{"compound": "Ge dangling bond (backed by two Si and one Ge) with added OH near the interface of SiO2 on relaxed Si0.75Ge0.25(001)", "system": "0.9 Å from interface 1 on the Si0.75Ge0.25 side", "method": "r2SCAN", "remark": "one site in one model; a lower electronic state wasn't relaxed; the site was built around H, so may be tight; a lower structure may be missing; the passivant also bonds to other atoms; its rebonding leaves an atom further out short of a bond; not checked against measurements", "Eb (positive if bound) relative to an isolated OH radical at fixed charge +1 [eV]": 3.74}